With DFT (PBEsol), we obtain for PbSiP₂ (P3m1) a density of 4.729 g/cc, an average nearest-neighbor distance ⟨d_NN⟩ of 2.350 Å, a lattice parameter a of 3.722 Å, a lattice parameter c of 8.699 Å and an average first-shell bond length around the P site of 2.313 Å.
With rev-vdW-DF2, we obtain for strontium indium oxide (I4/mmm) a second-order elastic constant C13 of 79.26 GPa, a second-order elastic constant C33 of 290.9 GPa, a second-order elastic constant C44 of 34.48 GPa, an isotropic Poisson ratio (VRH) of 0.310, a polycrystalline longitudinal elastic wave velocity v_l of 5.387 km s⁻¹ and a speed of sound (shear waves, polycrystal) of 2.825 km s⁻¹.
With r2SCAN meta-GGA, we obtain for RaSrCaFeO₆ (F-43m) a volume of 13.8 Å³ per atom.
Calculations on Hf3Ti3CoSb2 (P-62m) (on the lattice of Hf3Zr3CoSb2) with DFT (PBEsol) yield a D(E) averaged from about 0.2 eV below to about 0.2 eV above E_F of 0.865 states/eV per atom, a Voigt–Reuss–Hill shear modulus of 54.34 GPa, a VRH Young's modulus of 135.0 GPa, a second-order elastic constant C11 of 169.2 GPa, a second-order elastic constant C12 of 73.82 GPa and a second-order elastic constant C13 of 42.63 GPa.
Calculations on Sc₃GeN₂ (P6₃/mmc) (at p = 1.5 GPa) with DFT (PBEsol) yield a volume of 13.6 Å³ per atom.
With r2SCAN meta-GGA, we obtain for Mo2Ge3 (C2/m) a mean Mo-site bond distance (CN = 12) of 2.831 Å.
With mTASK, we obtain for N2O (Pnma) (remark: doubtful: the result may have an error that comes from the set-up or the analysis) an electron band mass of 6.10 m₀.
Calculations on rhombohedral BiFeO3 (R3c) with r2SCAN+rVV10 yield a highest spin magnetic moment among all atomic sites of 3.950 μB. As measured, it has an ordered moment of 3.8 μB (for Fe, approximate).
Calculations on Sc₂Nb₂O₇ (Fd-3m) with MACE-MPA-0 (machine-learned potential) yield a polycrystalline longitudinal elastic wave velocity v_l of 7.427 km s⁻¹, a speed of sound (shear waves, polycrystal) of 3.617 km s⁻¹ and a Debye temperature from elastic constants of 536.1 K.
With DFT (PBEsol), we obtain for Sn₆C₅Si₅ (P3m1) a D(E) averaged from about 0.4 eV below to about 0.4 eV above E_F of 0.196 states/eV per atom.
With r2SCAN meta-GGA, we obtain for Mn₅B₂Sn (I4/mcm) a D(E) averaged from about 0.4 eV below to about 0.4 eV above E_F of 0.543 states/eV per atom, a spin polarisation in the vicinity of the Fermi level of 16.06 % and a highest spin magnetic moment among all atomic sites of 2.749 μB.
Calculations on BiVCl₆ (R-3) (+2% axial strain along [0001] at fixed cross-section) with r2SCAN meta-GGA yield an average nearest-neighbor distance ⟨d_NN⟩ of 2.439 Å, a min. Bi–1NN distance of 2.746 Å and a longest Bi bond length in the first coordination shell of 2.746 Å.
Calculations on CoPd₅ (R32) (ε_biax = -1% in the (0001) plane) with r2SCAN meta-GGA yield a volume of 14.4 Å³ per atom.
With r2SCAN meta-GGA, we obtain for Li₆LaSc (P4/mmm) an enthalpy of formation of 0.22 eV per atom.
With r2SCAN meta-GGA, we obtain for ZrS2 (P63mc) (on the lattice of ZrSe2) a computed lowest direct band-gap energy E_dir of 1.943 eV.
Calculations on CdCo7O8 (P3m1) with MACE-MPA-0 (machine-learned potential) (remark: not the ground state) yield a second-order elastic constant C44 of 33.17 GPa, an isotropic Poisson ratio (VRH) of 0.377, a polycrystalline longitudinal elastic wave velocity v_l of 6.178 km s⁻¹, a speed of sound (shear waves, polycrystal) of 2.747 km s⁻¹ and a Debye temperature from elastic constants of 393.7 K.